the reaction HCOOH* → HCOO* + H* on Ru(0001) precovered with 1.3 cod per nm², 1.59 nm² cell, cod: 1,5-cyclooctadiene by harmonic transition-state theory on RPBE//rev-vdW-DF2 (remark: any barrier to entering the layer is left out) -> log10 of the reaction probability per collision from the gas (300 °C, if the layer doesn't block it) -4.4
amorphous 3:2:1 indium-gallium-zinc oxide, O atom (bonded to 2 In and 1 Ga; 3.08 Å from the defect) at interstitial H (charge +1; as a hydroxyl; nearest metals Ga at 2.5 Å, In at 2.6 Å, In at 2.7 Å, In at 2.8 Å and In at 2.8 Å) by r²SCAN (remark: not checked against measurements; a learned potential made the glass; without the cell's charged background, about 0.2 eV higher per unit of positive charge; with the core hole its sign may differ) -> initial-state O 1s binding-energy shift (relative to its element's mean in the defect-free film) 0.01 eV, initial-state O 1s binding-energy shift (relative to the same atom without the defect) 0.34 eV
gaseous Zr(SiH3)Cl3, name: trichloro(silyl)zirconium by G0W0@ωB97X-D3(BJ)//ωB97X-D3(BJ) (remark: not checked against measurements) -> binding energy of occupied level 1 (counted from the highest, with levels of like energy grouped) 9.7 eV, binding energy of occupied level 2 (counted from the highest, with levels of like energy grouped) 12.2 eV, binding energy of occupied level 3 (counted from the highest, with levels of like energy grouped) 12.3 eV, binding energy of occupied level 4 (counted from the highest, with levels of like energy grouped) 12.6 eV, binding energy of occupied level 5 (counted from the highest, with levels of like energy grouped) 12.7 eV, binding energy of occupied level 6 (counted from the highest, with levels of like energy grouped) 12.9 eV
monoclinic HfO₂, W on the Hf site paired with Zr on the Hf site, charge +1, spin 1/2, about C1 symmetry, nucleus: Hf with 7 O at 2.04 to 2.23 Å, 3.42 Å from the atom with the most spin by DD-PBE0 on HSE06 geometries -> net spin on the atom (in its Voronoi cell) 0.006 electrons
gaseous CrO2(OH)(OtBu), name: (tert-butoxo)(hydroxo)dioxochromium by ωB97M-V//ωB97X-D3(BJ) -> Cr 3d share of the extra electron's orbital in the relaxed anion 64 %, O 2p share of the extra electron's orbital in the relaxed anion 27 %, share of the extra electron's orbital in the relaxed anion that lies outside the free atoms' occupied shells 5 %, root-mean-square radius of the extra electron's orbital in the relaxed anion 1.2 Å
hexagonal La2O3 in P-3m1, N on O's site next to a vacancy of La, charge -3, spin 1/2, on the O site with 6 La at a mean 2.73 Å, about C1 symmetry by DD-PBE0 on HSE06 geometries -> net spin on all the La atoms 0.05 electrons, net spin on all the N atoms 0.90 electrons, net spin on all the O atoms 0.06 electrons
cassiterite (SnO₂), Mo on the Sn site, charge +1, spin 1/2, about D2h symmetry by HSE06 -> net spin on all the Mo atoms 0.83 electrons, net spin on all the O atoms 0.11 electrons, net spin on all the Sn atoms 0.05 electrons
adsorbate-free Pt (111) facet, O atom (in Cl3MoO; bonded to Mo) of the adsorbed product of the step MoOCl4 → MoOCl3* + Cl*, surface concentration Γ = 0.94 nm⁻² by RPBE ΔSCF on r2SCAN+rVV10 geometries (remark: its lab check passed, but had no case like this; the program warned about the relaxation's electronic state; the product may have lower forms) -> core-level O 1s binding energy (from the Fermi level, calibrated to one measured line) 530.18 eV
HF₂⁻-mediated Si–Si scission of SiH₃-SiH₃ (a cluster representing silicon) in aqueous medium, plus 4 explicit H2O, etchant conc. 1 M, proceeding associatively by ωB97M-V/SMD//B3LYP-D4 (remark: this method missed its lab check) -> Gibbs energy barrier at 25 °C (largest rise from the reactants or any minimum reached first) 97.0 kJ/mol, log10 of the Eyring rate per bond in s⁻¹ (25 °C, 1 mol/L of etchant) -4.2, log10 of the second-order Eyring rate constant per bond in L mol⁻¹ s⁻¹ (25 °C, dilute limit) -4.2
amorphous 2:1:3 indium-gallium-zinc oxide, O atom (bonded to 1 In and 2 Ga at 1.82 to 2.15 Å), sample 6, generated by quenching, no defect introduced by LAK on r2SCAN geometries (remark: such values missed their lab check; a learned potential made the glass; the sign means little, as η is near 1) -> quadrupole coupling C_Q of ¹⁷O -4.30 MHz
reaction Sc(MeCp)* + H* → Sc* + MeCpH* on Sc/Si-terminated ScSi(010) (axes c < a < b), MeCpH: 1-methylcyclopentadiene by optB88-vdW//rev-vdW-DF2 (remark: this method puts whole depositions too far uphill) -> reaction energy (each species adsorbed separately) 1.77 eV
5-atom copper cluster on the (111) surface of silicon, each top Si atom capped by one H, lowest-energy structure found, unreacted with the surface by rev-vdW-DF2 (remark: the same calculation in r2SCAN+rVV10 missed its lab check; an atom lies within the surface; includes the cost of raising sunken adatoms to the surface; includes a change of depth between the clusters; a larger cell may hold a lower, longer shape; rests on an intact structure that is metastable against reacting with the surface) -> energy to detach one atom as an isolated adatom 0.55 eV
the reaction AlH2(CH3)* → AlH2* + CH3* on Al-terminated NiAl(100) by r2SCAN+rVV10//rev-vdW-DF2 (remark: this method puts whole depositions too far uphill) -> reaction energy (each species adsorbed separately) -0.02 eV
InCl₂(H₂O)-SbH₂ + H₂O₂ reaction in water (In–Sb bond oxidation, cluster model of InSb), stepwise oxidative pathway, 1 M etchant, 3 added explicit waters by ωB97M-V/SMD//B3LYP-D4 (remark: this method missed its lab check; the metal has fewer neighbors than in many solids, so may react far more easily than its film; the metal may hold too few waters; ωB97M-V's barriers on metals are below measured ones) -> gas-phase electronic part of the Gibbs energy barrier at 25 °C -18.1 kJ/mol, continuum solvation part of the Gibbs energy barrier at 25 °C 76.5 kJ/mol, zero-point part of the Gibbs energy barrier at 25 °C 3.2 kJ/mol, thermal enthalpy part of the Gibbs energy barrier at 25 °C -2.4 kJ/mol, entropic (-TΔS) part of the Gibbs energy barrier at 25 °C 60.9 kJ/mol
Mn at the Σ7 (321) symmetric tilt boundary with a [-111] tilt axis in fcc copper, substitutional at Cu site, 1.05 solute atoms/nm² by LDA -> magnetic moment of the Mn solute 3.69 μB
alpha-Al₂O₃, vanadium on the Al site, total magnetization (μB): 0 for q = +2, 1 for q = +1 by r²SCAN (remark: such values missed their lab check) -> relaxation energy (charge +2, from the geometry of charge +1) 1.07 eV, Huang Rhys factor (charge +2, from the geometry of charge +1) 13, effective phonon energy (charge +2, along the +2/+1 configuration coordinate) 70 meV, relaxation energy (charge +1, from the geometry of charge +2) 1.16 eV, Huang Rhys factor (charge +1, from the geometry of charge +2) 14, effective phonon energy (charge +1, along the +2/+1 configuration coordinate) 71 meV
rutile GeO2 in P42/mnm, Fe on Ge's site, charge +1, spin 3/2, about D2h symmetry, nucleus: O with 3 Ge at 1.87 to 1.94 Å, 4.3 Å from the atom with the most spin, mean of 2 alike by r2SCAN on HSE06 geometries (remark: in a test radical the isotropic part was over 25% off the all-electron value) -> isotropic ¹⁷O hyperfine coupling a 0.28 MHz, axial ¹⁷O hyperfine coupling b (A∥ = a + 2b) 0.55 MHz
amorphous 1:3:2 indium-gallium-zinc oxide, Ga atom (bonded to 4 O at 1.83 to 2.02 Å), sample 8, generated by quenching, no defect introduced by r2SCAN with semicore states (remark: such values missed their lab check; a learned potential made the glass) -> quadrupole coupling C_Q of ⁷¹Ga -23.7 MHz
bare β-Si3N4(0001), surface N atom (bonded to 2 Si, and to W of the adsorbate; 0.3 Å below the adsorbate-free surface's top heavy atom; one of 2 alike) beside the adsorbed product of the step WF5* → WF4* + F* (earlier: WF6 dissociates at its bond to F), coverage 0.67 per nm² by r2SCAN on r2SCAN+rVV10 geometries (remark: the surface is metastable, as it has a lower form; the product may have lower forms) -> Bader charge of N (ground state) -1.91 e, range of the initial-state N 1s shifts over the like atoms (highest less lowest) 0.10 eV
bare (111)-oriented Ir, band of the rock of CH3 bonded to Pt (6 modes per cell) at the reacting site after the step Pt(MeCp)Me3 → C9H15Pt* + H* (Pt(MeCp)Me3 dissociates at a C-H bond of the ring's methyl), 1.0 nm² supercell by r2SCAN+rVV10 (remark: such values missed their lab check in r2SCAN+rVV10; the product may have lower forms) -> harmonic wavenumber of the band's lowest mode 806 cm-1, harmonic wavenumber of the band's highest mode 875 cm-1
monoclinic ZrO2 in P21/c, Cd on Zr's site, net spin 0 μB at charge 0 and 1 μB at charge -1 by HSE06 (remark: a lower electronic state was found; one charge is never the lowest (negative U); one vibration describes it poorly; the host also self-traps holes; such barriers missed their lab check, and real ones can be far lower) -> classical capture barrier from the configuration-coordinate curves (hole capture at charge -1) 0.25 eV
β-Ga₂O₃, Al on the Ga site paired with an O vacancy, Ga site with 6 O neighbours at a mean 2.00 Å and O site with 3 Ga neighbours at a mean 1.87 Å, magnetic moment 1 μ_B at q = +1 and 0 μ_B at q = 0, metastable configuration at q = +1 by r²SCAN (remark: one charge is never the lowest (negative U); the pair isn't bound at some charges; the host also self-traps holes; such energies were too low in their lab check) -> vertical emission energy if radiative (hole capture at charge 0) 0.08 eV, vertical photoionization energy (hole release from charge +1) 2.46 eV
N dangling bond (backed by three Ga) near the interface of Si3N4 on GaN(1-100), 1.1 Å deep in GaN, measured from interface 2 by r²SCAN (remark: one site in one model; shallow levels aren't counted) -> stable charge with the Fermi level at the VBM of GaN 0.00 e, stable charge with the Fermi level at the CBM of GaN -1 e
bilayer of ZrSSe (S-Zr-Se from the bottom) sliding from AbC AbC to AbC BcA stacking, stacking notation starts at the bottom, capitals mark anions by r2SCAN+rVV10 (remark: not checked against measurements) -> magnitude of the electrostatic potential step across a lone ZrSSe layer on this lattice 0.072 V, change in the electrostatic potential step (vacuum above minus below) -51.4 mV, switchable 2D polarization (half the magnitude of the change in the vertical dipole per area) 0.227 pC/m, interlayer binding energy (in AbC AbC stacking) 17.25 meV/Å², sliding barrier (out of AbC AbC stacking) 27.52 meV per unit cell, sliding barrier per area (out of AbC AbC stacking) 2.280 meV/Å²
amorphous In-Ga oxide (In:Ga = 3:1), In atom (bonded to 5 O at 2.04 to 2.30 Å), defect-free, quenched sample 6 by r2SCAN with semicore states (remark: such values missed their lab check, which had only other elements; a learned potential made the glass) -> quadrupole coupling C_Q of ¹¹⁵In -205 MHz
TiSi in Pnma, one Ar atom captured by the Ti monovacancy, Ar neighbors: 7 Si + 4 Ti, incl. vacancy formation energy, μ(Ar) from Ar(g), μ(Ti) from elemental Ti by RPBE on rescaled r2SCAN geometries (remark: not checked against measurements) -> solution energy (without zero-point energy) 9.04 eV, solution energy (with zero-point energy from r2SCAN) 9.08 eV
tetragonal TiSrO₃, Ti vacancy paired with interstitial H, charge -3, C1 but nearly Cs symmetry, atom: the defect's H, with 1 O as neighbours by r²SCAN (remark: the perfect host has unstable modes in r2SCAN) -> distance H···O (to the nearest acceptor that the O-H faces) 2.17 Å, distance O···O (to the nearest acceptor that the O-H faces) 2.87 Å, angle O-H···O (to the nearest acceptor that the O-H faces) 128 degrees
bare CoSi2(111), ending in a Si-Co-Si trilayer, ordered monolayer of the thiol C6H6S (R-SH → RS* + ½ H2, R = phenyl), 4.1 molecules per nm², 2 per cell by rev-vdW-DF2 (remark: this kind of calculation missed its lab check; such changes were mostly too negative) -> change in work function on coating -1.75 eV
Si₂H₆ decomposition (Si₂H₆* → 2 SiH₃*) on Si-terminated NiSi₂(111) predosed with 5.2 CH₂CHCH₂ per nm², 1.15 nm² surface supercell by rev-vdW-DF2 (remark: this method missed its lab check on clean surfaces' barriers; the surface itself rearranges; the layer has a lower arrangement that the search missed; counts from the reactant's rearranged layer; the search may have missed a lower arrangement of the layer; no saddle, and the path may rise further) -> energy of the proposed path's top above the separately adsorbed products 2.92 eV
extra O atom at an interstitial site near the amorphous HfO₂/amorphous InGaZnO₄ interface, a-InGaZnO₄, 0.7 Å from interface 2, neighbours 1 Hf + 1 In + 1 O at q = +1, 2 Hf + 1 In at q = -2 by r²SCAN (remark: one site in one model; the defect moves or rebonds away from this site; the same calculation in HSE06 missed its lab check) -> effective correlation energy U (charge -1) -0.32 eV
4H-SiC in P6₃mc, Al on the Si site paired with Mg on the Si site, 4H polytype, charge 0, spin 3/2, on the hexagonal site of Si and the quasi-cubic site of Si, about Cs symmetry, nucleus: Si with 4 C at 1.85 to 1.89 Å, 3.84 Å from the atom with the most spin, mean of 4 alike by HSE06 -> net spin on the atom (in its Voronoi cell) 0.005 electrons, net s spin on the atom (in its PAW sphere) -0.003 electrons, net p spin on the atom (in its PAW sphere) -0.005 electrons, net d spin on the atom (in its PAW sphere) 0.010 electrons
otherwise H-terminated Ge(110), reaction In(CH3)3(g) → In(CH3)2* + CH3* (dissociative adsorption) at two bonded surface atoms (bare Ge and bare Ge), surface cell area 1.36 nm² by r2SCAN+rVV10 (remark: this method missed its lab check on barriers) -> activation barrier (from the adsorbed state) 0.07 eV, transition-state energy (relative to the separated reactants) -0.67 eV, reverse barrier 1.86 eV, overall barrier (largest rise from any state to a later one) 0.07 eV